First-principles data

compound  space group  system  method  lowest Co–Ir antisite pair formation energy [eV]
monoclinic CoIrSb6  C2/m  elements: Co and Ir  DFT-r2SCAN  0.01